Calculated properties

| crystal | space group | case | measured | theory | remark | calculated band gap [eV] |
|---|---|---|---|---|---|---|
| CuPt-ordered InGaAs₂ | No. 160 | - | Ga0.5In0.5As (alloy, F-43m): band gap 0.81 eV | r²SCANh | - | 0.31 |
| MgCdZn₂O₄ | No. 156 | -0.75% biaxial strain parallel to (0001) | - | DFT-PBE | - | 0.47 |
| Mn₃OF₅ | No. 2 | - | - | DFT-PBEsol | not the ground state | 0.00 |
| SiO₂ | No. 56 | +2% biaxial strain parallel to (100) | unstrained SiO2 (quartz, P3121): band gap 9.0 eV (approximate) | HSE06@PBE | - | 7.41 |
| SnGeSb₄Te₈ | No. 12 | - | - | HSE06@PBE | doubtful: the step to a band edge, which was taken from another method's bands, may not hold here | 0.34 |
| Zn₅S₃SeTe | No. 44 | - | - | HSE03 | - | 1.91 |
| Mo₂SSe₃ | No. 156 | +2% biaxial strain parallel to (0001) | - | GW (G0W0 from PBE) | - | 0.83 |
| Zn3S2Te | P3m1 | - | - | DFT-PBEsol | - | 0.21 |
| Sr₃HfTi₂O₉ | No. 123 | +1% biaxial strain parallel to (001) | - | HSEsol | - | 3.11 |
| SbNiO₃ | No. 161 | - | - | DFT-PBEsol | not the ground state | 0.00 |
| Ba2HfPbO6 | P4/mmm | +4.5% uniaxial strain along [100] | - | DFT-PBE | doubtful: the gap is so narrow that the bands may be crossed or inverted | 0.09 |
| HfNb2V3N6 | P3m1 | +2% uniaxial strain along [11-20], other dimensions held | - | DFT-PBEsol | - | 0.00 |